Formula; Space group; Functional; Remark; Au3Mg4–Au3Cu4 mixing energy (I4/mmm endmembers as reference) [meV atom⁻¹]
Au6 Cu7 Mg1; Amm2; DFT-PBEsol; doubtful: the cell and its end members may not have kept one structure; 2.825
Au6 Cu3 Mg5; Amm2; DFT-HSE06; doubtful: it includes the strain energy of another functional's geometry; -19.33